Relaxed structures from a DFT study of interstitial H near the interface of Al2O3 on In-terminated InAs(001)

They can include metastable forms and reference structures, such as a clean host or a free molecule. Learned potentials proposed many of the starting structures, and made any amorphous part.

A periodic cell (Al62As40H3In48O104, charge +1), relaxed in HSE06:
257
Lattice="12.2171 0 0 0 12.2171 0 -0.1269 -0.2775 28.9809" pbc="T T T"
In 3.298 5.454 0.007
In 2.697 0.168 0.308
In 6.33 8.748 0.47
In 11.953 9.011 0.5
In 6.159 3.007 0.606
In 8.954 6.133 0.552
In 9.271 11.796 0.623
As 1.413 4.182 1.441
As 4.478 7.319 1.624
As 1.471 10.569 1.773
As 10.755 1.317 1.877
As 4.419 1.475 1.852
As 7.429 10.586 1.983
As 7.561 4.574 2.125
As 10.639 7.403 2.08
In 0.093 5.786 3.206
In 3.046 8.965 3.163
In 9.164 2.892 3.324
In 2.881 2.996 3.317
In 9.065 9.031 3.396
In 0.041 12.059 3.426
In 5.918 12.142 3.416
In 5.911 6.038 3.47
As 1.561 7.418 4.739
As 10.73 4.372 4.833
As 1.5 1.414 4.928
As 7.575 1.395 4.864
As 4.425 4.439 4.927
As 7.518 7.544 4.931
As 4.464 10.487 4.856
As 10.634 10.553 4.895
In 9.063 5.87 6.237
In 0.051 8.991 6.236
In 6.032 2.918 6.383
In 12.156 2.882 6.445
In 6.007 9.039 6.45
In 3 12.053 6.396
In 9.108 12.095 6.407
In 2.969 5.99 6.458
As 10.849 7.232 7.669
As 4.512 1.383 7.92
As 7.569 4.454 7.899
As 1.445 10.529 7.889
As 10.585 1.408 7.959
As 1.449 4.422 7.967
As 4.517 7.507 7.974
As 7.502 10.633 7.957
H 9.955 8.22 8.418
In 3.022 9.095 9.44
In 12.132 12.072 9.397
In 5.998 -0.056 9.538
In 2.983 2.89 9.456
In 9.052 2.942 9.471
In 6.031 5.94 9.46
In 12.142 5.847 9.562
In 8.739 9.332 9.835
As 1.503 7.489 10.854
As 1.412 1.376 10.972
As 4.529 4.375 10.99
As 4.477 10.618 11.044
As 10.661 10.599 11.02
As 7.551 1.469 11.051
As 10.551 4.384 11.099
As 7.519 7.423 11.088
In 2.96 5.948 12.402
In 0.042 8.983 12.396
In 9.107 -0.064 12.53
In 2.953 -0.029 12.576
In 12.104 2.809 12.588
In 5.971 9.025 12.562
In 6.005 2.923 12.659
In 9.125 5.986 12.678
As 4.35 7.502 13.941
As 10.836 7.517 13.937
As 7.487 10.679 13.942
As 1.444 4.433 13.973
As 1.412 10.578 13.987
As 10.658 1.253 14.225
As 4.448 1.409 14.226
As 7.45 4.539 14.208
In 9.19 9.169 15.178
In 8.757 2.604 15.4
In 0.016 5.941 15.545
In 3.173 3.3 15.558
H 8.225 7.716 15.594
In 2.927 9.155 15.559
In 5.717 6.014 15.653
In 12.003 11.669 15.743
In 5.874 11.898 15.731
O 7.192 1.337 16.015
O 4.745 10.089 16.113
O 10.98 9.914 16.269
O 4.001 5.027 16.517
O 10.881 5.13 16.743
O 6.401 7.555 16.91
O 1.391 6.721 16.988
O 3.784 7.711 17.136
O 1.171 0.069 17.229
Al 5.176 8.768 17.213
O 8.321 9.801 17.279
O 2.376 2.611 17.354
O 8.923 2.661 17.435
O 1.732 9.623 17.482
Al 3.031 6.118 17.605
O 9.728 7.717 17.588
Al 7.948 8.07 17.616
Al 9.788 5.941 17.75
Al 7.254 1.357 17.786
O 11.449 1.774 17.792
O 8.149 5.321 17.818
O 6.001 0.074 17.932
Al 0.915 1.677 17.946
Al 10.713 9.193 17.855
Al 1.315 8.071 18.14
O 8.652 0.457 18.449
Al 1.846 11.142 18.392
Al 8.667 10.953 18.544
Al 8.203 3.774 18.587
O 5.718 9.628 18.602
Al 9.977 1.75 18.72
O 6.714 2.784 18.746
O 10.425 10.663 18.809
O 11.98 8.453 18.911
O 3.422 11.463 18.905
Al 2.921 3.136 18.979
O 2.605 4.875 18.958
Al 5.096 11.233 18.994
O 2.431 7.353 19.299
O 7.556 7.702 19.328
O 5.527 5.127 19.443
O 10.015 5.888 19.492
O 1.58 2.129 19.603
O 9.197 3.035 19.867
Al 6.371 6.508 19.923
O 0.777 11.533 19.877
O 8.029 10.22 19.961
O 4.221 2.644 20.093
Al 5.789 3.541 20.062
Al 6.56 9.165 20.206
Al 11.185 11.513 20.161
O 10.609 0.938 20.309
O 0.228 6.186 20.335
O 5.26 7.829 20.348
Al 1.934 5.694 20.428
O 11.537 3.398 20.468
Al 11.13 5.044 20.542
Al 11.628 7.824 20.57
Al 3.553 7.914 20.55
O 5.534 10.789 20.76
Al 9.066 6.617 20.851
Al 0.813 2.798 21.047
O 9.888 8.165 20.962
O 2.97 9.423 21.232
O 7.465 6.08 21.262
Al 1.533 -0.055 21.411
Al 10.088 2.396 21.368
Al 8.918 9.739 21.436
O 3.091 6.509 21.498
O 10.597 10.54 21.528
O 3.288 0.092 21.613
Al 4.223 1.65 21.648
O 6.69 3.588 21.586
O 1.703 4.23 21.573
O 5.921 1.092 21.66
O 10.12 5.534 21.881
O 7.348 8.813 21.937
Al 4.077 10.66 21.922
O 0.297 8.283 21.962
O 0.826 1.399 22.104
Al 6.592 11.747 22.246
O 8.266 11.173 22.346
O 8.765 1.681 22.352
Al 1.654 9.342 22.507
O 0.84 10.938 22.455
Al 7.071 2.18 22.611
Al 7.084 5.15 22.729
O 3.832 2.707 22.939
O 10.992 2.973 22.916
O 5.279 5.173 22.999
Al 4.031 6.411 22.962
Al 11.419 10.771 23.096
O 4.826 7.919 23.15
O 5.355 10.938 23.164
Al 8.976 0.204 23.443
Al 1.499 4.581 23.356
O 0.132 5.619 23.417
Al 6.533 8.158 23.384
O 10.848 0.218 23.504
O 8.466 4.35 23.523
Al 12.068 1.698 23.645
Al 10.446 4.979 23.592
O 3.012 10.403 23.594
O 7.154 0.587 23.789
Al 0.023 7.439 23.796
O 1.791 8.234 23.834
Al 4.793 3.738 23.916
O 2.844 5.572 24.04
O 7.229 6.627 23.976
O 6.346 2.86 24.186
O 11.502 9.38 24.17
O 1.073 3.138 24.267
O 10.481 6.745 24.291
Al 4.265 11.312 24.443
O 8.934 11.344 24.946
O 6.574 9.089 24.963
O 4.495 0.683 25.057
Al 8.342 3.636 25.124
Al 2.671 9.179 25.059
O 0.625 0.904 25.236
Al 6.495 1.29 25.332
O 10.079 4.151 25.33
O 4.505 4.523 25.548
Al 7.495 10.47 25.535
Al 3.417 5.958 25.718
O 0.391 7.532 25.685
Al 7.325 6.408 25.765
O 3.577 7.757 25.762
O 4.215 10.156 25.777
O 8.181 2.018 25.899
Al 1.319 2.458 25.867
Al 11.994 9.277 25.89
Al 10.462 6.899 26.018
O 1.441 10.157 26.001
O 7.262 4.632 26.163
Al 5.21 8.443 26.16
O 6.458 11.738 26.221
O 11.391 10.924 26.42
Al 0.686 11.783 26.408
O 5.847 6.875 26.54
O 8.76 7.101 26.491
Al 9.709 11.181 26.538
Al 4.108 1.387 26.625
O 5.645 2.245 26.706
O 2.766 2.366 26.733
Al 5.672 4.041 26.764
Al 10.919 4.035 26.853
O 10.746 8.435 26.923
O 8.445 9.96 26.922
O 0.202 3.138 27.018
O 2.314 5.668 27.067
O 11.418 5.716 27.051
Al 5.119 10.981 27.102
Al 0.769 6.608 27.161
Al 8.73 1.796 27.605
O 4.055 -0.031 27.747
O 9.485 0.205 27.709
Al 9.12 8.562 27.745
O 5.516 9.403 27.715
O 10.088 2.885 27.917
O 0.966 0.354 27.996
H 9.155 5.023 28.089
O 5.024 4.258 28.396
O 0.962 7.57 28.551
O 7.558 1.654 28.849
In 11.959 2.048 28.789
O 8.04 7.732 28.93
O 10.035 9.717 28.975

A periodic cell (Al62As40H3In48O104, charge +1), relaxed in HSE06:
257
Lattice="12.2171 0 0 0 12.2171 0 -0.1269 -0.2775 28.9809" pbc="T T T"
In 3.292 5.452 0.004
O 10.138 9.993 0.011
In 2.697 0.177 0.304
In 6.301 8.729 0.46
In 11.929 8.994 0.477
In 6.155 2.998 0.599
In 8.943 6.13 0.555
In 9.252 11.807 0.623
As 1.409 4.154 1.423
As 4.454 7.31 1.641
As 1.454 10.562 1.74
As 10.738 1.321 1.894
As 4.411 1.478 1.855
As 7.392 10.591 1.953
As 7.548 4.568 2.123
As 10.629 7.399 2.086
In 0.065 5.726 3.171
In 3.002 8.974 3.158
In 2.876 2.999 3.322
In 9.151 2.907 3.353
In 9.005 9.029 3.36
In 0.052 12.046 3.404
In 5.904 12.139 3.417
In 5.908 6.031 3.48
As 1.54 7.349 4.719
As 4.447 10.473 4.848
As 1.478 1.417 4.921
As 7.563 1.389 4.866
As 4.411 4.441 4.937
As 10.704 4.399 4.87
As 7.514 7.531 4.938
As 10.588 10.571 4.855
In 11.831 8.585 5.98
In 9.065 5.908 6.337
In 6.034 2.924 6.39
In 6.017 9.052 6.448
In 3.071 12.133 6.352
In 9.049 12.067 6.436
In 12.135 2.881 6.453
In 2.954 5.97 6.497
H 0.807 9.846 7.278
As 7.557 4.44 7.918
As 10.569 7.406 7.937
As 4.551 1.39 7.951
As 10.572 1.388 7.953
As 1.429 4.41 7.977
As 4.536 7.493 7.969
As 7.528 10.573 7.983
As 1.667 10.773 8.142
In 9.067 9.012 9.45
In 12.069 -0.076 9.533
In 2.992 2.899 9.472
In 9.06 2.936 9.479
In 6.061 5.947 9.5
In 12.1 5.885 9.503
In 3.115 9.034 9.54
In 6.051 12.121 9.547
As 1.491 7.468 10.855
As 1.431 1.413 11.02
As 4.538 4.377 10.999
As 7.593 7.472 11.018
As 10.609 10.524 10.971
As 7.564 1.461 11.058
As 10.569 4.388 11.087
As 4.523 10.626 11.088
In 2.965 5.947 12.41
In 0.036 9.001 12.373
In 6.057 9.013 12.535
In 9.107 12.094 12.495
In 2.962 -0.034 12.6
In 12.1 2.834 12.618
In 9.104 5.987 12.633
In 6.017 2.92 12.664
As 4.386 7.516 13.909
As 10.838 7.503 13.904
As 1.45 4.446 13.991
As 1.414 10.565 13.988
As 7.51 10.665 13.965
As 10.651 1.224 14.198
As 4.461 1.409 14.234
As 7.464 4.537 14.207
In 9.219 9.148 15.175
In 8.765 2.587 15.39
In 0.011 5.957 15.544
In 2.943 9.144 15.545
In 3.18 3.299 15.56
In 5.716 6.018 15.637
H 8.248 7.706 15.62
In 12.007 11.667 15.738
In 5.884 11.89 15.73
O 7.195 1.333 16.015
O 4.749 10.089 16.114
O 10.995 9.906 16.273
O 4.005 5.029 16.514
O 10.894 5.132 16.753
O 6.403 7.552 16.906
O 1.392 6.727 16.988
O 3.787 7.711 17.122
O 1.172 0.07 17.228
Al 5.18 8.766 17.209
O 8.328 9.796 17.281
O 2.381 2.609 17.355
O 8.926 2.659 17.428
O 1.743 9.627 17.482
Al 3.032 6.12 17.599
O 9.741 7.716 17.599
Al 7.956 8.064 17.605
Al 7.258 1.355 17.785
O 11.453 1.778 17.794
O 8.159 5.324 17.825
Al 9.799 5.941 17.757
O 6.006 0.071 17.934
Al 0.919 1.678 17.945
Al 10.719 9.194 17.86
Al 1.321 8.077 18.138
O 8.656 0.456 18.449
Al 1.85 11.144 18.391
Al 8.669 10.952 18.543
Al 8.208 3.772 18.581
O 5.711 9.625 18.604
Al 9.98 1.749 18.718
O 6.718 2.783 18.745
O 10.427 10.664 18.812
O 11.989 8.458 18.918
O 3.423 11.471 18.912
Al 2.925 3.137 18.977
O 2.608 4.875 18.956
Al 5.097 11.233 18.993
O 2.439 7.353 19.294
O 7.556 7.704 19.322
O 5.53 5.126 19.444
O 10.025 5.89 19.499
O 1.583 2.131 19.603
O 9.201 3.035 19.864
Al 6.377 6.507 19.918
O 0.778 11.534 19.879
O 8.028 10.222 19.962
O 4.224 2.645 20.094
Al 5.793 3.54 20.061
Al 6.563 9.162 20.201
Al 11.186 11.515 20.162
O 10.611 0.94 20.311
O 0.234 6.188 20.341
Al 1.94 5.694 20.426
O 5.264 7.826 20.353
O 11.538 3.4 20.477
Al 3.558 7.915 20.547
Al 11.137 5.047 20.551
Al 11.63 7.825 20.572
O 5.535 10.79 20.761
Al 9.071 6.617 20.854
Al 0.817 2.798 21.046
O 9.889 8.166 20.965
O 2.97 9.42 21.235
O 7.468 6.081 21.261
Al 1.532 -0.056 21.413
Al 10.089 2.397 21.367
Al 8.918 9.739 21.435
O 3.092 6.512 21.497
O 10.596 10.541 21.53
O 3.287 0.093 21.617
Al 4.224 1.65 21.647
O 6.691 3.587 21.587
O 1.705 4.23 21.575
O 5.921 1.092 21.66
O 10.122 5.535 21.887
O 7.348 8.813 21.937
Al 4.077 10.66 21.919
O 0.293 8.282 21.97
O 0.826 1.4 22.106
Al 6.59 11.744 22.241
O 8.265 11.172 22.349
O 8.765 1.681 22.351
Al 1.654 9.34 22.51
O 0.839 10.936 22.457
Al 7.071 2.179 22.611
Al 7.086 5.15 22.726
O 3.835 2.705 22.94
O 10.987 2.973 22.922
O 5.28 5.173 22.999
Al 4.033 6.41 22.96
Al 11.418 10.769 23.097
O 4.825 7.918 23.161
O 5.352 10.94 23.163
Al 8.975 0.205 23.441
Al 1.498 4.58 23.356
O 0.13 5.617 23.423
Al 6.534 8.158 23.383
O 10.848 0.218 23.506
O 8.465 4.35 23.525
Al 12.066 1.698 23.645
Al 10.443 4.975 23.596
O 3.009 10.402 23.596
O 7.152 0.588 23.789
Al 0.018 7.438 23.798
O 1.784 8.236 23.842
Al 4.795 3.739 23.915
O 2.844 5.573 24.037
O 7.23 6.628 23.978
O 6.348 2.862 24.189
O 11.494 9.382 24.178
O 1.073 3.137 24.271
O 10.478 6.743 24.299
Al 4.261 11.315 24.44
O 8.933 11.349 24.947
O 6.574 9.091 24.962
O 4.494 0.684 25.059
Al 8.336 3.635 25.124
Al 2.67 9.181 25.061
O 0.624 0.9 25.238
Al 6.493 1.289 25.332
O 10.073 4.148 25.336
O 4.503 4.524 25.548
Al 7.494 10.473 25.532
Al 3.413 5.958 25.714
O 0.379 7.529 25.694
Al 7.326 6.41 25.766
O 3.573 7.757 25.765
O 4.212 10.159 25.775
O 8.176 2.018 25.903
Al 1.315 2.456 25.869
Al 11.99 9.276 25.895
Al 10.464 6.9 26.027
O 1.438 10.154 26.007
O 7.26 4.634 26.165
Al 5.208 8.443 26.154
O 6.458 11.738 26.223
O 11.388 10.92 26.429
Al 0.682 11.78 26.409
O 5.849 6.878 26.543
O 8.76 7.106 26.495
Al 9.707 11.185 26.537
Al 4.106 1.389 26.626
O 5.643 2.247 26.71
O 2.761 2.363 26.74
Al 5.669 4.044 26.764
Al 10.912 4.031 26.857
O 10.748 8.432 26.95
O 8.445 9.962 26.92
O 0.191 3.127 27.02
O 2.311 5.662 27.064
O 11.415 5.71 27.059
Al 5.116 10.981 27.099
Al 0.766 6.6 27.164
Al 8.724 1.794 27.606
O 4.054 -0.03 27.746
O 9.493 0.209 27.711
O 5.508 9.401 27.711
Al 9.106 8.562 27.751
O 10.077 2.887 27.926
O 0.959 0.35 27.999
H 9.145 5.027 28.089
O 5.02 4.259 28.397
O 0.961 7.55 28.564
In 11.941 2.033 28.789
O 7.554 1.634 28.852
O 8.022 7.729 28.933

A periodic cell (Al62As40H3In48O104, net moment 1 μB), relaxed in HSE06:
257
Lattice="12.2171 0 0 0 12.2171 0 -0.1269 -0.2775 28.9809" pbc="T T T"
In 3.299 5.475 0.014
In 2.693 0.179 0.312
In 6.322 8.765 0.485
In 11.948 9.012 0.52
In 6.155 3.036 0.629
In 8.947 6.144 0.566
In 9.29 11.798 0.639
As 1.414 4.194 1.439
As 4.466 7.335 1.635
As 1.465 10.58 1.774
As 10.754 1.343 1.883
As 4.412 1.491 1.854
As 7.425 10.607 1.98
As 7.555 4.598 2.147
As 10.63 7.411 2.096
In 0.084 5.781 3.22
In 3.022 8.973 3.187
In 2.877 3.011 3.329
In 9.165 2.928 3.361
In 9.037 9.036 3.412
In 0.037 12.074 3.428
In 5.914 12.161 3.423
In 5.907 6.064 3.498
As 1.527 7.423 4.76
As 1.501 1.419 4.931
As 7.569 1.416 4.871
As 10.737 4.406 4.873
As 4.416 4.455 4.94
As 4.452 10.505 4.851
As 10.615 10.573 4.878
As 7.516 7.554 4.962
In 0.006 9.01 6.247
In 6.04 2.944 6.404
In 9.157 5.988 6.355
In 6 9.069 6.447
In 3.017 12.082 6.412
In 9.074 12.085 6.416
In 12.144 2.868 6.45
In 2.955 6.004 6.477
As 4.537 1.386 7.941
As 7.588 4.475 7.91
As 1.462 10.548 7.869
As 10.582 1.383 7.963
As 1.44 4.409 7.964
As 4.529 7.503 7.976
As 7.516 10.601 7.968
As 10.883 7.73 8.19
H 11.787 8.622 9.099
In 3.003 9.074 9.43
In 12.118 12.028 9.419
In 2.978 2.878 9.461
In 9.039 2.919 9.465
In 6.042 5.93 9.486
In 8.979 9.055 9.514
In 6.022 12.119 9.538
In 12.132 5.809 9.573
As 1.52 7.448 10.872
As 1.406 1.359 10.97
As 4.524 4.361 10.997
As 7.549 7.451 11.037
As 4.47 10.599 11.034
As 10.595 10.553 10.979
As 7.55 1.447 11.058
As 10.543 4.344 11.108
In 0.016 8.985 12.34
In 2.983 5.942 12.422
In 9.113 -0.106 12.503
In 6.007 9.017 12.512
In 2.955 -0.045 12.563
In 12.103 2.785 12.593
In 9.1 5.983 12.628
In 6.006 2.908 12.651
As 4.391 7.504 13.933
As 10.83 7.499 13.903
As 7.491 10.659 13.941
As 1.441 4.423 13.974
As 1.409 10.549 13.961
As 10.653 1.224 14.218
As 4.449 1.391 14.221
As 7.457 4.526 14.201
In 9.204 9.148 15.16
In 8.761 2.587 15.387
In 3.173 3.285 15.544
In 0.006 5.94 15.529
In 2.939 9.142 15.527
In 5.728 6.001 15.641
H 8.237 7.707 15.635
In 12.016 11.646 15.714
In 5.883 11.882 15.717
O 7.193 1.328 16.012
O 4.737 10.084 16.122
O 10.985 9.9 16.263
O 4.004 5.014 16.505
O 10.888 5.132 16.751
O 6.39 7.542 16.92
O 1.387 6.712 16.984
O 3.771 7.703 17.143
O 1.162 0.067 17.223
Al 5.166 8.757 17.213
O 8.318 9.799 17.275
O 2.38 2.606 17.352
O 8.922 2.656 17.428
O 1.736 9.624 17.474
Al 3.027 6.103 17.58
O 9.733 7.716 17.6
Al 7.95 8.066 17.596
Al 7.256 1.35 17.78
O 11.454 1.794 17.804
O 8.153 5.321 17.823
Al 9.792 5.942 17.751
O 6.005 0.067 17.932
Al 0.917 1.677 17.94
Al 10.718 9.19 17.85
Al 1.324 8.07 18.129
O 8.655 0.454 18.448
Al 1.845 11.141 18.38
Al 8.666 10.95 18.536
Al 8.206 3.769 18.578
O 5.706 9.621 18.603
Al 9.977 1.75 18.716
O 6.716 2.779 18.742
O 10.425 10.66 18.805
O 11.987 8.453 18.905
O 3.417 11.468 18.906
Al 2.924 3.137 18.971
O 2.607 4.877 18.951
Al 5.092 11.229 18.986
O 2.417 7.356 19.312
O 7.557 7.705 19.319
O 5.529 5.124 19.437
O 10.017 5.886 19.494
O 1.584 2.131 19.602
O 9.199 3.035 19.864
Al 6.375 6.507 19.908
O 0.775 11.535 19.871
O 8.026 10.223 19.958
O 4.222 2.645 20.088
Al 5.792 3.539 20.055
Al 6.561 9.161 20.197
Al 11.184 11.514 20.153
O 10.608 0.937 20.308
O 0.226 6.184 20.338
O 5.261 7.824 20.347
Al 1.937 5.704 20.418
O 11.536 3.398 20.48
Al 11.129 5.044 20.546
Al 3.555 7.914 20.547
Al 11.63 7.825 20.561
Al 9.066 6.619 20.847
O 5.533 10.791 20.757
Al 0.82 2.803 21.043
O 9.889 8.166 20.958
O 2.972 9.424 21.23
O 7.464 6.079 21.253
Al 1.531 -0.05 21.402
Al 10.089 2.394 21.366
Al 8.918 9.739 21.43
O 3.095 6.508 21.496
O 10.595 10.542 21.522
O 3.286 0.096 21.609
Al 4.223 1.651 21.642
O 6.691 3.586 21.58
O 1.705 4.237 21.57
O 5.92 1.092 21.657
O 10.116 5.535 21.882
O 7.348 8.812 21.932
Al 4.076 10.663 21.917
O 0.294 8.288 21.956
O 0.824 1.403 22.102
Al 6.591 11.745 22.239
O 8.763 1.678 22.347
O 8.265 11.171 22.347
O 0.839 10.942 22.447
Al 1.653 9.345 22.499
Al 7.07 2.179 22.607
Al 7.084 5.149 22.721
O 3.831 2.709 22.932
O 10.982 2.974 22.923
O 5.279 5.171 22.997
Al 4.033 6.41 22.96
Al 11.418 10.774 23.088
O 4.827 7.918 23.151
O 5.353 10.939 23.16
Al 8.974 0.203 23.443
Al 1.502 4.588 23.353
O 0.132 5.624 23.416
Al 6.534 8.159 23.379
O 10.846 0.219 23.499
O 8.461 4.347 23.52
Al 12.065 1.702 23.642
Al 10.444 4.979 23.591
O 3.009 10.407 23.59
O 7.151 0.586 23.785
Al 0.021 7.445 23.796
O 1.787 8.239 23.826
Al 4.791 3.737 23.915
O 2.847 5.578 24.04
O 7.231 6.627 23.967
O 6.343 2.858 24.179
O 11.498 9.386 24.165
O 1.074 3.143 24.261
O 10.478 6.748 24.287
Al 4.263 11.313 24.439
O 8.931 11.347 24.948
O 4.488 0.684 25.049
O 6.572 9.09 24.957
Al 8.339 3.637 25.122
Al 2.661 9.185 25.056
O 0.616 0.911 25.233
Al 6.493 1.291 25.328
O 10.074 4.159 25.329
O 4.501 4.518 25.545
Al 7.491 10.473 25.532
Al 3.425 5.965 25.72
O 0.391 7.544 25.681
Al 7.314 6.404 25.757
O 3.564 7.767 25.759
O 4.21 10.159 25.773
O 8.18 2.019 25.893
Al 1.315 2.465 25.863
Al 11.984 9.284 25.888
Al 10.447 6.901 26.014
O 1.432 10.167 25.994
O 7.255 4.63 26.157
Al 5.201 8.447 26.152
O 6.451 11.738 26.215
O 11.383 10.931 26.42
Al 0.678 11.791 26.408
O 5.823 6.866 26.509
O 8.745 7.098 26.486
Al 9.7 11.183 26.547
Al 4.104 1.384 26.621
O 5.64 2.244 26.694
O 2.764 2.365 26.724
Al 5.667 4.035 26.764
Al 10.917 4.042 26.852
O 10.727 8.441 26.905
O 8.435 9.961 26.92
O 0.202 3.15 27.014
O 11.415 5.725 27.043
O 2.313 5.678 27.064
Al 5.115 10.98 27.101
Al 0.766 6.617 27.154
Al 8.724 1.804 27.606
O 4.051 -0.032 27.743
O 9.465 0.207 27.715
Al 9.111 8.565 27.745
O 5.514 9.399 27.708
O 10.088 2.887 27.909
O 0.965 0.363 27.991
H 9.162 5.034 28.104
O 5.02 4.266 28.392
O 0.949 7.586 28.541
O 7.542 1.694 28.837
In 11.966 2.066 28.797
O 8.025 7.737 28.924
O 10.036 9.719 28.964
